Relaxed structures from a DFT study of interstitial Mo in Al8SbAs7 (F-43m)

They can include metastable forms and reference structures, such as a clean host or a free molecule. Learned potentials proposed many of the starting structures, and made any amorphous part.

A periodic cell (Al32As28MoSb4, charge +4), relaxed in r2SCAN:
65
Lattice="0 11.485 0 -11.485 0 0 0 0 11.485" pbc="T T T"
As -5.737 0.002 0.021
As -2.855 2.856 0.003
As -11.479 5.745 0.021
Sb -5.768 5.713 0.019
As -8.625 8.627 0.003
Al -4.272 1.414 1.414
Al -1.405 4.269 1.406
Al -10.067 7.209 1.414
Al -7.212 10.077 1.406
Al -9.996 1.486 1.504
Al -1.477 10.003 1.491
Al -7.444 4.038 1.582
Al -4.059 7.422 1.598
Mo -5.753 5.729 2.604
As -8.609 0.001 2.876
As -2.86 0.006 2.862
As -11.481 2.873 2.876
As -5.7 2.899 2.893
As -2.89 5.675 2.901
As -8.582 5.781 2.894
As -11.475 8.62 2.862
As -5.806 8.591 2.901
Al -1.403 1.405 4.312
Al -7.266 1.497 4.277
Al -9.984 4.216 4.278
Al -1.486 7.267 4.251
Al -4.213 9.995 4.25
Al -10.077 10.078 4.311
Al -4.223 4.238 4.429
Al -7.243 7.259 4.429
As -5.737 5.744 5.706
Sb -0.005 5.75 5.733
As -2.862 8.619 5.74
Sb -5.731 11.477 5.732
As -11.48 0.002 5.756
As -2.824 2.811 5.785
As -8.62 2.862 5.768
As -8.67 8.658 5.785
Al -4.286 7.195 7.147
Al -10.059 1.423 7.181
Al -4.24 1.462 7.248
Al -1.47 4.242 7.24
Al -7.189 4.292 7.157
Al -10.019 7.241 7.248
Al -7.239 10.011 7.24
Al -1.426 10.055 7.159
As -8.6 0.02 8.613
As -11.461 2.88 8.614
As -5.749 2.875 8.607
As -8.606 5.732 8.607
As -2.866 5.77 8.601
As -5.712 8.615 8.601
As -0.023 8.617 8.619
As -2.865 11.457 8.619
Al -1.478 1.487 9.932
Al -4.164 4.184 9.908
Al -7.297 7.317 9.908
Al -9.995 10.004 9.932
Al -7.144 1.403 10.041
Al -10.079 4.338 10.041
Al -1.405 7.158 10.05
Al -4.324 10.076 10.051
As -8.642 2.84 11.403
As -2.844 8.637 11.427
Sb -11.477 0.005 11.483

A periodic cell (Al32As28MoSb4, charge +4, atomic moments summing to 1.6 μB), relaxed in r2SCAN with forces of up to 0.10 eV/Å left:
65
Lattice="0 11.485 0 -11.485 0 0 0 0 11.485" pbc="T T T"
As -2.94 2.913 0.03
Sb -5.739 5.725 0.014
As -8.603 8.593 0.016
Al -4.482 1.451 1.431
Mo -1.429 1.476 1.423
Al -1.441 4.46 1.446
Al -10.068 7.172 1.43
Al -7.18 10.044 1.43
Al -9.912 1.537 1.51
Al -7.244 4.237 1.485
Al -4.258 7.234 1.496
Al -1.503 9.867 1.5
As -8.583 5.776 2.831
As -2.886 0.004 2.887
As -5.772 2.889 2.905
As -0.037 2.912 2.946
As -2.9 5.752 2.897
As -11.473 8.593 2.892
As -5.761 8.602 2.851
As -8.635 11.454 2.872
Al -7.251 1.479 4.252
Al -4.33 4.321 4.328
Al -9.841 4.355 4.322
Al -7.164 7.175 4.321
Al -1.5 7.234 4.255
Al -4.305 9.892 4.309
Al -10.061 10.03 4.325
Al -1.433 1.453 4.481
As -5.745 5.745 5.743
Sb -0.018 5.723 5.734
As -8.61 8.608 5.726
Sb -5.733 11.474 5.733
As -8.605 2.843 5.76
As -2.909 2.889 5.77
As -2.852 8.598 5.763
As -11.477 11.456 5.764
Al -10.064 1.423 7.174
Al -4.255 1.48 7.249
Al -1.489 4.236 7.24
Al -7.166 4.319 7.164
Al -9.96 7.219 7.215
Al -4.324 7.174 7.164
Al -7.219 9.963 7.217
Al -1.431 10.043 7.179
As -8.581 0.023 8.578
As -5.762 2.844 8.605
As -11.46 2.883 8.618
As -8.603 5.729 8.6
As -2.832 5.776 8.581
As -5.729 8.608 8.609
As -0.017 8.591 8.601
As -2.873 11.453 8.63
Al -4.324 4.357 9.84
Al -9.829 9.865 9.828
Al -1.51 1.534 9.905
Al -10.044 4.335 10.039
Al -7.219 7.219 9.959
Al -7.178 1.424 10.06
Al -1.431 7.172 10.066
Al -4.326 10.031 10.056
Sb -11.44 11.36 11.43
As -8.624 2.882 11.457
As -11.47 5.752 11.469
As -2.894 8.593 11.468
As -5.766 11.457 11.472

A periodic cell (Al32As28MoSb4, charge +2, atomic moments summing to 1.6 μB), relaxed in r2SCAN with forces of up to 0.12 eV/Å left:
65
Lattice="0 11.485 0 -11.485 0 0 0 0 11.485" pbc="T T T"
As -5.739 0.003 0.012
As -11.479 5.743 0.012
Al -4.276 1.436 1.408
Al -7.338 4.143 1.439
Al -1.42 4.274 1.41
Al -10.045 7.206 1.408
Al -7.207 10.061 1.41
Al -10.018 1.464 1.5
Al -4.157 7.324 1.473
Al -1.474 10.008 1.488
Mo -5.727 5.754 2.844
As -2.862 0.011 2.861
As -5.72 2.903 2.872
As 0.001 2.867 2.872
As -2.875 5.709 2.887
As -8.578 5.761 2.872
As -11.471 8.62 2.861
As -5.772 8.606 2.886
As -8.615 11.482 2.872
Al -1.409 1.409 4.309
Al -7.259 1.503 4.257
Al -9.978 4.222 4.257
Al -1.487 7.267 4.252
Al -4.215 9.995 4.252
Al -10.073 10.073 4.31
Al -4.187 4.207 4.398
Al -7.275 7.294 4.398
Sb -5.742 0 5.716
Sb -11.483 5.739 5.715
As -5.737 5.744 5.698
As -2.855 8.626 5.744
As -2.819 2.807 5.8
As -8.62 2.861 5.757
As -8.674 8.662 5.8
As -11.483 11.484 5.753
Al -10.057 1.424 7.182
Al -7.191 4.29 7.164
Al -1.467 4.255 7.248
Al -4.284 7.198 7.158
Al -7.226 10.014 7.247
Al -1.425 10.056 7.181
Al -4.263 1.462 7.257
Al -10.02 7.217 7.256
As -8.607 0.011 8.611
As -11.469 2.873 8.611
As -5.748 2.878 8.613
As -8.603 5.733 8.612
As -2.873 5.752 8.606
As -5.729 8.609 8.606
As -0.011 8.611 8.616
As -2.87 11.47 8.615
Al -7.165 1.415 10.043
Al -1.481 1.485 9.97
Al -4.212 4.221 9.978
Al -10.067 4.316 10.043
Al -1.417 7.164 10.045
Al -7.261 7.27 9.977
Al -9.996 10 9.97
Al -4.317 10.065 10.046
As -8.663 2.819 11.44
As -2.839 8.642 11.446
As -2.85 2.862 11.472
Sb -5.755 5.727 11.476
As -8.62 8.631 11.471
Sb -0.001 11.482 11.466

A periodic cell (Al32As28MoSb4), relaxed in r2SCAN:
65
Lattice="0 11.485 0 -11.485 0 0 0 0 11.485" pbc="T T T"
As -5.741 0.001 0.006
As -11.48 5.742 0.005
Al -4.297 1.445 1.416
Al -7.261 4.221 1.449
Al -1.441 4.303 1.425
Al -10.035 7.184 1.417
Al -7.18 10.04 1.426
Al -10.003 1.479 1.498
Al -4.227 7.255 1.464
Al -1.488 9.993 1.493
As -2.868 0.007 2.865
As -5.717 2.881 2.86
As -0.005 2.87 2.868
As -2.872 5.726 2.878
As -8.6 5.764 2.861
Mo -5.728 5.753 2.889
As -11.475 8.613 2.864
As -5.755 8.61 2.879
As -8.611 11.478 2.868
Al -7.234 1.507 4.237
Al -9.975 4.247 4.237
Al -1.501 7.242 4.245
Al -4.239 9.981 4.246
Al -1.427 1.424 4.308
Al -10.057 10.054 4.306
Al -4.266 4.269 4.38
Al -7.213 7.216 4.38
As -11.479 0.001 5.741
As -8.606 2.876 5.739
Sb -11.483 5.74 5.725
As -2.858 8.623 5.747
Sb -5.743 11.483 5.725
As -2.853 2.842 5.767
As -5.729 5.753 5.767
As -8.639 8.629 5.767
Al -10.045 1.436 7.164
Al -4.26 1.473 7.244
Al -7.174 4.308 7.17
Al -1.48 4.253 7.237
Al -10.008 7.221 7.244
Al -4.295 7.187 7.17
Al -7.228 10.001 7.237
Al -1.426 10.055 7.173
As -8.61 0.012 8.607
As -11.469 2.872 8.607
As -5.746 2.866 8.614
As -8.616 5.734 8.614
As -2.862 5.748 8.609
As -5.733 8.619 8.61
As -0.01 8.611 8.614
As -2.871 11.471 8.614
Al -1.484 1.487 9.976
Al -4.231 4.234 9.985
Al -7.248 7.249 9.985
Al -9.994 9.998 9.978
Al -7.171 1.425 10.055
Al -10.056 4.31 10.056
Al -1.428 7.164 10.056
Al -4.317 10.054 10.056
Sb -5.742 5.739 11.44
As -8.63 2.85 11.473
As -2.853 2.865 11.472
As -8.616 8.627 11.472
As -2.863 8.618 11.472
Sb -0.002 11.482 11.477

A periodic cell (Al32As28MoSb4, charge +3, atomic moments summing to 2.4 μB), relaxed in r2SCAN with forces of up to 0.12 eV/Å left:
65
Lattice="0 11.485 0 -11.485 0 0 0 0 11.485" pbc="T T T"
As -5.738 0 0.013
As -11.482 5.743 0.013
Al -4.275 1.431 1.399
Al -7.344 4.137 1.387
Al -1.426 4.276 1.4
Al -10.05 7.205 1.399
Al -4.125 7.357 1.379
Al -7.205 10.055 1.4
Al -10.018 1.463 1.501
Al -1.459 10.023 1.495
Mo -5.73 5.752 2.839
As -2.873 0.006 2.863
As -5.727 2.921 2.879
As -0.004 2.874 2.869
As -2.924 5.72 2.885
As -8.56 5.755 2.88
As -11.475 8.608 2.863
As -5.762 8.558 2.886
As -8.608 11.477 2.869
Al -1.406 1.403 4.304
Al -7.268 1.499 4.27
Al -9.982 4.213 4.271
Al -1.496 7.27 4.267
Al -4.211 9.985 4.267
Al -10.079 10.076 4.304
Al -4.201 4.196 4.466
Al -7.286 7.281 4.466
As -11.482 0.001 5.748
As -5.741 5.74 5.729
Sb 0.001 5.74 5.713
Sb -5.742 11.482 5.713
As -2.802 2.796 5.81
As -8.623 2.858 5.765
As -2.855 8.626 5.758
As -8.686 8.68 5.81
Al -10.062 1.419 7.184
Al -7.204 4.277 7.185
Al -4.276 7.205 7.177
Al -1.418 10.063 7.179
Al -4.262 1.458 7.256
Al -1.46 4.257 7.254
Al -10.023 7.22 7.257
Al -7.225 10.02 7.255
As -8.612 0.01 8.612
As -11.471 2.869 8.612
As -5.746 2.872 8.616
As -8.61 5.735 8.615
As -2.868 5.753 8.609
As -5.728 8.614 8.609
As -0.004 8.619 8.609
As -2.862 11.478 8.609
Al -7.165 1.404 10.037
Al -1.479 1.485 9.971
Al -4.198 4.207 9.967
Al -10.077 4.317 10.038
Al -1.398 7.165 10.029
Al -7.274 7.283 9.966
Al -9.997 10.002 9.971
Al -4.316 10.083 10.03
As -8.676 2.805 11.422
As -2.797 8.684 11.407
Sb -11.479 0.003 11.465
As -2.852 2.858 11.475
Sb -5.746 5.737 11.458
As -8.623 8.629 11.475

A periodic cell (Al32As28MoSb4, charge +2, atomic moments summing to 1.6 μB), relaxed in r2SCAN with forces of up to 0.12 eV/Å left:
65
Lattice="0 11.485 0 -11.485 0 0 0 0 11.485" pbc="T T T"
As -0.004 5.737 0.013
As -8.613 8.601 0.019
As -2.87 8.596 0.004
As -5.743 11.483 0.002
Sb 0.001 11.454 0.005
Al -4.281 1.397 1.424
Al -1.417 4.292 1.426
Al -10.061 7.168 1.434
Al -7.167 10.028 1.421
Al -10.008 1.473 1.477
Al -7.263 4.253 1.486
Al -4.254 7.223 1.481
Al -1.486 9.964 1.495
As -2.836 5.756 2.845
As -8.664 11.411 2.842
As -11.474 2.857 2.875
As -5.737 2.862 2.869
As -8.608 5.752 2.859
As -11.48 8.597 2.88
As -5.741 8.604 2.876
As -2.852 11.479 2.861
Al -7.301 1.42 4.119
Al -9.957 4.245 4.224
Al -4.238 4.36 4.25
Al -4.212 9.979 4.22
Al -1.414 1.397 4.289
Al -7.193 7.169 4.295
Al -1.472 7.223 4.263
Al -10.076 10.017 4.335
Mo -5.74 2.852 5.749
As -2.859 2.861 5.747
Sb -11.467 5.701 5.742
As -8.609 8.6 5.747
As -2.869 8.604 5.749
Sb -5.743 11.466 5.75
As -8.543 2.868 5.765
As -5.754 5.729 5.763
As -11.477 11.483 5.753
Al -10.038 1.401 7.203
Al -10.018 7.239 7.236
Al -4.286 7.168 7.201
Al -1.412 10.027 7.176
Al -4.112 1.42 7.31
Al -1.478 4.253 7.273
Al -7.274 4.456 7.283
Al -7.264 9.97 7.274
As -11.473 2.849 8.621
As -5.758 2.867 8.552
As -2.851 5.752 8.618
As -5.738 8.598 8.618
As -0.009 8.602 8.623
As -8.624 11.465 8.633
As -8.688 5.784 8.697
As -2.834 11.41 8.672
Al -7.195 1.4 10.047
Al -1.471 1.475 10.015
Al -4.216 4.245 9.966
Al -7.227 7.239 10.027
Al -9.997 9.962 10.007
Al -10.085 4.279 10.095
Al -1.425 7.169 10.069
Al -4.326 10.016 10.086
As -8.611 2.849 11.481
As -2.868 2.858 11.484
Sb -5.731 5.702 11.474

A periodic cell (Al32As28MoSb4, charge +1, atomic moments summing to 0.8 μB), relaxed in r2SCAN with forces of up to 0.12 eV/Å left:
65
Lattice="0 11.485 0 -11.485 0 0 0 0 11.485" pbc="T T T"
Al -4.305 1.437 1.409
Al -1.407 4.29 1.399
Al -10.026 7.16 1.416
Al -7.143 10.037 1.405
Al -9.98 1.489 1.468
Al -7.222 4.237 1.477
Al -4.245 7.218 1.465
Al -1.501 9.996 1.487
As -8.572 0.005 2.827
As -2.861 0.022 2.843
As -8.586 5.749 2.844
As -2.889 5.677 2.827
As -11.468 2.873 2.857
As -5.729 2.863 2.859
As -11.47 8.607 2.863
As -5.721 8.605 2.852
Al -1.572 7.205 4.136
Al -7.214 1.486 4.24
Al -9.954 4.259 4.212
Al -4.219 9.997 4.207
Al -1.437 1.443 4.279
Al -4.318 4.289 4.309
Al -7.158 7.162 4.283
Al -9.999 10.123 4.253
As -11.467 0.041 5.727
As -8.596 2.876 5.727
As -2.855 2.875 5.729
As -5.726 5.749 5.729
Sb -11.464 5.759 5.725
Mo -11.467 8.62 5.726
As -8.603 8.608 5.728
As -2.839 8.612 5.72
Sb -5.723 11.461 5.724
Al -10.019 1.446 7.178
Al -4.238 1.484 7.215
Al -7.137 4.29 7.152
Al -1.495 4.264 7.237
Al -4.293 7.165 7.172
Al -7.228 9.998 7.243
Al -1.455 10.143 7.202
Al -9.872 7.206 7.315
As -8.586 0.023 8.603
As -2.884 0.004 8.633
As -11.471 2.875 8.597
As -5.721 2.86 8.596
As -8.564 5.678 8.632
As -2.865 5.749 8.608
As -11.46 8.616 8.58
As -5.729 8.604 8.602
Al -7.15 1.436 10.046
Al -1.468 1.486 9.987
Al -4.233 4.235 9.978
Al -7.207 7.221 9.991
Al -1.428 7.166 10.033
Al -9.945 9.997 9.963
Al -10.052 4.291 10.058
Al -4.312 10.032 10.054
As -8.6 2.864 11.466
As -2.851 2.861 11.468
As -11.472 5.749 11.468
Sb -5.728 5.72 11.47
As -8.593 8.607 11.47
As -2.858 8.604 11.469
Sb -11.464 11.457 11.469
As -5.726 11.483 11.469

A periodic cell (Al32As28MoSb4, charge +1, atomic moments summing to 2.3 μB), relaxed in r2SCAN with forces of up to 0.13 eV/Å left:
65
Lattice="0 11.485 0 -11.485 0 0 0 0 11.485" pbc="T T T"
Al -4.301 1.432 1.414
Al -1.403 4.283 1.416
Al -10.012 7.15 1.351
Al -7.136 10.034 1.418
Al -1.518 10.001 1.422
Al -9.987 1.509 1.484
Al -7.222 4.234 1.48
Al -4.252 7.239 1.482
As -11.448 8.623 2.702
As -8.563 0.022 2.823
As -2.85 0.012 2.837
As -2.893 5.687 2.825
As -8.593 5.753 2.836
As -11.474 2.872 2.895
As -5.721 2.865 2.858
As -5.72 8.611 2.885
Al -1.494 7.226 4.043
Al -7.203 1.49 4.246
Al -9.951 4.27 4.223
Al -4.181 9.986 4.219
Al -9.999 10.065 4.163
Al -1.427 1.405 4.298
Al -4.313 4.291 4.314
Al -7.171 7.159 4.287
As -8.604 2.868 5.729
As -2.848 2.866 5.721
Sb -11.477 5.785 5.738
As -5.718 5.758 5.731
Mo -11.462 8.64 5.719
As -8.614 8.604 5.729
As -2.76 8.618 5.741
Sb -5.715 11.444 5.73
As -0.001 11.445 5.747
Al -7.144 4.297 7.145
Al -10.026 1.405 7.159
Al -4.258 1.51 7.212
Al -1.508 4.257 7.238
Al -4.254 7.166 7.163
Al -7.243 9.986 7.246
Al -1.49 10.15 7.333
Al -9.89 7.213 7.354
As -8.598 0.007 8.609
As -11.461 2.868 8.559
As -5.741 2.873 8.601
As -8.565 5.676 8.645
As -2.856 5.748 8.62
As -5.712 8.603 8.568
As -2.934 0.054 8.676
As -11.482 8.615 8.661
Al -7.16 1.429 10.044
Al -1.472 1.532 9.981
Al -4.234 4.236 9.978
Al -10.055 4.266 10.048
Al -7.196 7.239 9.966
Al -9.954 9.992 10.001
Al -1.429 7.161 10.075
Al -4.341 10.028 10.056
Sb -11.473 0.018 11.458
As -5.735 0 11.476
As -8.598 2.86 11.468
As -2.858 2.874 11.483
As -11.47 5.709 11.462
Sb -5.729 5.728 11.469
As -8.561 8.61 11.461
As -2.891 8.604 11.455

A periodic cell (Al32As28MoSb4, charge +2, atomic moments summing to 1.6 μB), relaxed in r2SCAN with forces of up to 0.13 eV/Å left:
65
Lattice="0 11.485 0 -11.485 0 0 0 0 11.485" pbc="T T T"
Al -4.304 1.438 1.411
Al -1.411 4.296 1.401
Al -10.011 7.15 1.402
Al -7.145 10.045 1.403
Al -9.983 1.491 1.46
Al -7.217 4.23 1.476
Al -4.251 7.227 1.458
Al -1.507 10.007 1.468
As -8.565 0.022 2.824
As -2.855 0.021 2.838
As -8.581 5.748 2.839
As -2.908 5.678 2.822
As -11.467 8.614 2.849
As -11.468 2.873 2.857
As -5.724 2.863 2.859
As -5.718 8.611 2.854
Al -1.546 7.172 4.101
Al -7.202 1.49 4.243
Al -9.94 4.25 4.199
Al -4.203 10 4.204
Al -9.97 10.114 4.229
Al -1.437 1.438 4.272
Al -4.321 4.284 4.314
Al -7.143 7.15 4.269
As -11.484 0 5.742
As -8.598 2.873 5.728
As -2.853 2.866 5.726
Sb -11.474 5.733 5.734
As -5.721 5.752 5.732
Mo -11.469 8.606 5.728
As -8.588 8.614 5.725
As -2.788 8.622 5.745
Sb -5.712 11.454 5.721
Al -10.014 1.437 7.181
Al -4.261 1.507 7.215
Al -7.142 4.296 7.154
Al -4.282 7.154 7.183
Al -1.51 4.237 7.254
Al -9.84 7.173 7.29
Al -7.208 10.007 7.251
Al -1.517 10.212 7.261
As -0.001 8.622 8.531
As -8.579 0.021 8.598
As -11.467 2.866 8.597
As -5.738 2.871 8.6
As -2.869 5.732 8.613
As -5.718 8.603 8.599
As -2.933 0.051 8.677
As -8.564 5.678 8.652
Al -9.945 10 9.946
Al -7.153 1.438 10.048
Al -1.471 1.507 10.005
Al -4.244 4.232 9.987
Al -7.2 7.227 9.995
Al -1.439 7.154 10.025
Al -10.056 4.284 10.065
Al -4.33 10.03 10.074
As -5.732 0.006 11.476
As -8.6 2.864 11.467
As -2.857 2.872 11.481
Sb -5.731 5.723 11.474
As -11.474 5.751 11.465
As -8.597 8.611 11.462
As -2.854 8.603 11.461
Sb -11.462 11.455 11.455

A periodic cell (Al32As28MoSb4, charge +2, atomic moments summing to 1.6 μB), relaxed in r2SCAN with forces of up to 0.11 eV/Å left:
65
Lattice="0 11.485 0 -11.485 0 0 0 0 11.485" pbc="T T T"
As -2.885 2.843 0
Sb -5.755 5.706 0.002
As -0.009 5.72 0.002
As -8.561 8.591 0.016
Mo -5.756 8.574 -0.001
As -5.77 11.452 0.013
Al -1.429 4.266 1.426
Al -4.301 1.405 1.452
Al -10.034 1.475 1.486
Al -7.28 4.209 1.522
Al -10.055 7.122 1.453
Al -1.495 9.975 1.522
Al -7.29 10.179 1.531
Al -4.128 7.143 1.561
As -5.775 8.589 2.802
As -8.705 0.02 2.947
As -5.755 2.835 2.866
As -0.026 2.839 2.871
As -2.852 5.647 2.923
As -8.641 5.701 2.883
As -0.005 8.571 2.87
As -2.867 11.473 2.869
Al -4.234 9.967 4.216
Al -1.441 1.405 4.319
Al -7.245 1.477 4.276
Al -10.016 4.199 4.257
Al -4.343 4.251 4.335
Al -7.211 7.122 4.298
Al -1.487 7.196 4.264
Al -10.102 10 4.344
As -2.888 2.831 5.739
As -5.759 5.72 5.736
Sb -0.02 5.688 5.742
As -8.628 8.571 5.732
As -2.884 8.579 5.732
Sb -5.749 11.426 5.725
As -0.02 11.458 5.748
As -8.63 2.84 5.753
Al -10.077 1.406 7.168
Al -4.271 1.46 7.218
Al -1.505 4.197 7.231
Al -7.183 4.266 7.156
Al -4.298 7.12 7.158
Al -10.026 7.194 7.211
Al -7.279 9.975 7.221
Al -1.433 10.013 7.16
As -5.758 2.841 8.612
As -0.011 2.832 8.616
As -8.68 5.648 8.577
As -2.869 5.715 8.595
As -5.755 8.583 8.604
As -0.005 8.579 8.61
As -8.627 11.473 8.593
As -2.853 11.475 8.579
Al -7.319 7.142 9.856
Al -7.21 1.404 10.028
Al -1.491 1.46 9.997
Al -4.228 4.217 9.955
Al -1.431 7.119 10.024
Al -9.977 9.97 9.96
Al -4.256 10.081 9.985
Al -10.092 4.253 10.071
As -8.624 2.835 11.482
As -2.875 8.583 11.481
Sb -0.001 11.426 11.477

A periodic cell (Al64As56MoSb8, charge +2, atomic moments summing to 1.6 μB), relaxed in r2SCAN:
129
Lattice="-11.485 0 11.485 0 11.485 11.485 -11.485 11.485 0" pbc="T T T"
As -2.876 2.873 0.01
Sb -5.743 5.741 0.003
As -8.611 8.607 0.009
As -2.874 0.008 2.87
As -5.739 2.872 2.873
As -0.011 2.871 2.869
As -8.612 5.745 2.872
As -2.875 5.736 2.873
As -11.476 8.613 2.869
As -5.749 8.609 2.872
As -8.616 11.472 2.868
Al -4.315 4.312 4.309
Al -7.174 7.17 4.309
Al -10.056 10.053 4.321
Al -12.918 12.915 4.322
As -8.612 2.872 5.748
As -2.875 2.873 5.733
As -5.743 5.742 5.74
As -8.613 8.611 5.732
As -2.876 8.608 5.748
As -11.486 11.484 5.747
As -14.347 8.622 5.762
As -8.624 14.345 5.761
Al -7.171 4.314 7.165
Al -9.991 7.246 7.231
Al -4.316 7.17 7.168
Al -7.248 9.989 7.231
Al -12.907 10.063 7.186
Al -10.065 12.905 7.187
Al -15.726 12.978 7.229
Al -12.979 15.724 7.229
As -8.621 0.011 8.624
As -11.478 2.867 8.62
As -5.749 2.875 8.613
As -14.362 5.749 8.617
As -8.611 5.735 8.613
As -2.877 5.745 8.614
As -17.221 8.607 8.616
As -11.491 8.611 8.612
As -5.74 8.608 8.615
As -0.014 8.617 8.623
As -14.359 11.48 8.611
As -8.614 11.489 8.613
As -2.87 11.475 8.62
As -11.482 14.357 8.612
As -5.751 14.36 8.617
As -8.61 17.219 8.616
Al -10.075 4.332 10.04
Al -7.272 7.267 9.985
Al -10.004 10.001 9.977
Al -4.334 10.071 10.04
Al -18.64 12.898 10.041
Al -12.969 12.966 9.977
Al -15.703 15.699 9.987
Al -12.901 18.637 10.041
Al -12.92 7.186 10.057
Al -15.785 10.05 10.055
Al -7.188 12.918 10.057
Al -10.052 15.783 10.056
As -8.658 2.83 11.435
As -2.831 8.656 11.436
As -11.487 5.746 11.494
As -14.362 8.61 11.484
As -8.628 8.626 11.487
As -17.225 11.48 11.492
Sb -11.487 11.484 11.488
As -5.749 11.484 11.493
As -14.344 14.341 11.488
As -8.613 14.359 11.485
Sb -17.231 17.226 11.502
As -11.484 17.223 11.492
Al -12.926 4.314 12.92
Al -10.062 7.204 12.901
Al -18.656 10.043 12.92
Al -7.206 10.059 12.901
Al -15.765 12.901 12.899
Al -4.317 12.922 12.92
Al -12.904 15.762 12.899
Al -10.047 18.653 12.921
Al -15.736 7.233 12.982
Al -12.982 9.986 12.972
Al -21.498 12.958 12.995
Al -9.989 12.979 12.971
Al -18.818 15.618 12.953
Al -7.235 15.734 12.982
Al -15.622 18.815 12.951
Al -12.961 21.495 12.996
As -11.484 8.613 14.361
As -14.355 11.483 14.361
As -8.616 11.482 14.361
As -17.213 14.36 14.369
As -11.485 14.353 14.361
As -20.072 17.249 14.372
Mo -17.228 17.223 14.351
As -14.364 17.211 14.369
As -17.252 20.068 14.372
Al -12.989 7.234 15.73
Al -15.736 9.979 15.73
Al -7.236 12.986 15.731
Al -21.474 15.7 15.747
Al -9.983 15.734 15.732
Al -15.703 21.471 15.748
Al -10.083 10.081 15.784
Al -12.896 12.894 15.784
Al -18.759 12.971 15.751
Al -12.974 18.756 15.752
Al -15.688 15.685 15.869
Al -18.78 18.776 15.901
Sb -11.481 5.744 17.214
Sb -17.226 11.485 17.217
As -11.491 11.486 17.244
Sb -5.747 11.479 17.216
As -17.234 17.23 17.187
Sb -11.488 17.224 17.219
As -8.683 8.68 17.294
As -14.304 14.3 17.282
Al -12.928 10.044 18.658
Al -10.049 12.924 18.658
Al -15.753 12.957 18.747
Al -12.96 15.75 18.748
Al -18.681 15.773 18.66
Al -15.775 18.678 18.66
Al -21.504 18.702 18.753
Al -18.706 21.501 18.754
Al -12.991 12.987 21.481
Al -15.737 15.734 21.482
Al -18.719 18.717 21.482
Al -21.469 21.464 21.482
Sb -11.487 11.484 22.954

A periodic cell (Al64As56MoSb8), relaxed in r2SCAN:
129
Lattice="-11.485 0 11.485 0 11.485 11.485 -11.485 11.485 0" pbc="T T T"
As -2.868 2.871 0.009
Sb -5.74 5.745 0.006
As -8.614 8.617 0.008
As -2.873 0.004 2.877
As -5.737 2.871 2.874
As -0.002 2.875 2.876
As -8.614 5.748 2.873
As -2.868 5.741 2.873
As -11.482 8.613 2.876
As -5.745 8.617 2.873
As -8.61 11.484 2.876
Al -4.309 4.313 4.31
Al -7.173 7.176 4.31
Al -10.05 10.053 4.31
Al -12.916 12.919 4.311
As -8.614 2.871 5.749
As -2.87 2.873 5.736
As -5.741 5.744 5.742
As -8.612 8.615 5.736
As -2.868 8.616 5.749
As -11.483 11.486 5.739
As -14.348 8.622 5.763
As -8.619 14.352 5.762
Al -7.172 4.313 7.173
Al -9.992 7.239 7.231
Al -4.31 7.175 7.173
Al -7.235 9.993 7.232
Al -12.907 10.061 7.181
Al -10.057 12.911 7.181
Al -15.731 12.977 7.23
Al -12.975 15.735 7.231
As -8.61 0.011 8.618
As -11.476 2.877 8.619
As -5.741 2.872 8.609
As -8.612 5.743 8.61
As -2.87 5.744 8.611
As -14.354 5.755 8.624
As -17.215 8.615 8.622
As -11.49 8.611 8.615
As -5.74 8.613 8.612
As -0.007 8.616 8.618
As -14.36 11.479 8.614
As -8.607 11.492 8.615
As -2.872 11.479 8.619
As -11.476 14.362 8.614
As -5.75 14.358 8.625
As -8.612 17.22 8.623
Al -7.25 7.252 9.994
Al -9.994 9.997 9.982
Al -12.967 12.971 9.981
Al -15.716 15.719 9.993
Al -10.053 4.323 10.052
Al -12.913 7.176 10.064
Al -15.795 10.056 10.063
Al -4.32 10.058 10.051
Al -18.648 12.916 10.051
Al -7.173 12.917 10.063
Al -10.053 15.798 10.062
Al -12.912 18.651 10.05
Sb -11.483 0.003 11.485
As -8.625 2.859 11.466
As -11.478 5.747 11.494
Sb -5.74 5.747 11.454
As -14.352 8.618 11.485
As -8.621 8.625 11.484
As -2.853 8.631 11.464
As -17.222 11.492 11.494
Sb -11.479 11.486 11.489
As -5.745 11.482 11.494
As -14.342 14.345 11.48
As -8.613 14.357 11.485
As -11.489 17.225 11.494
Al -12.913 4.314 12.919
Al -10.031 7.178 12.914
Al -7.176 10.035 12.914
Al -18.657 10.057 12.919
Al -15.791 12.939 12.913
Al -4.31 12.916 12.92
Al -18.748 15.708 12.945
Al -12.935 15.793 12.914
Al -10.055 18.66 12.92
Al -15.702 18.754 12.943
Al -15.729 7.241 12.982
Al -12.975 9.993 12.983
Al -21.478 12.978 12.987
Al -9.988 12.981 12.984
Al -7.236 15.734 12.983
Al -12.974 21.483 12.988
As -11.473 8.611 14.353
As -14.358 11.496 14.352
As -8.608 11.478 14.354
As -17.214 14.37 14.364
As -11.491 14.361 14.354
As -20.085 17.242 14.366
Mo -17.224 17.229 14.388
As -14.365 17.218 14.363
As -17.238 20.089 14.364
Al -12.974 7.24 15.733
Al -15.73 9.995 15.733
Al -18.728 13.002 15.734
Al -7.236 12.978 15.735
Al -21.452 15.726 15.732
Al -9.992 15.734 15.734
Al -12.999 18.733 15.734
Al -15.722 21.454 15.732
Al -10.059 10.062 15.789
Al -12.908 12.912 15.789
Al -15.752 15.757 15.873
Al -18.698 18.703 15.874
Sb -17.231 11.492 17.22
As -11.483 11.487 17.23
Sb -22.961 17.224 17.219
Sb -11.491 17.235 17.219
Sb -17.219 22.963 17.217
As -8.639 8.643 17.258
As -14.328 14.331 17.258
As -17.227 17.229 17.261
Al -12.916 10.056 18.661
Al -10.052 12.92 18.662
Al -15.745 12.972 18.737
Al -12.969 15.749 18.737
Al -18.664 15.79 18.661
Al -21.485 18.712 18.738
Al -15.787 18.667 18.66
Al -18.708 21.488 18.737
Al -12.978 12.983 21.476
Al -15.73 15.735 21.481
Al -18.719 18.724 21.481
Al -21.473 21.477 21.477
